ordered Lu3Al0.5Ga0.5N (space group Fm-3m) | GGA-PBEsol | polycrystalline Poisson's ratio ν (Hill average) 0.198 | longitudinal sound velocity v_l (polycrystalline) 4.567 km s⁻¹ | isotropic aggregate V_S 2.802 km s⁻¹ | Debye temperature (elastic) 345.1 K
pyrite-type SiN2, +2% [111] uniaxial strain | GGA-PBEsol | theoretical bandgap 4.8 eV